Simulation summary

CaPbF4 (calcium lead fluoride) (P4/nmm) | LDA (remark: doubtful: it includes the strain energy of another functional's geometry) | ΔEf -3.16 eV atom⁻¹
CaGaSnH (P3m1) | MACE-MPA-0 (machine-learned potential) | ΔEf -0.41 eV atom⁻¹
In2GaP2As (Imm2) | PET-OMAD-S (machine-learned potential) | ΔEf -0.25 eV atom⁻¹
In3Ga2N2As3 (R3m) | revPBE+D3(BJ) (remark: doubtful: it includes the strain energy of another functional's geometry) | ΔEf 0.12 eV atom⁻¹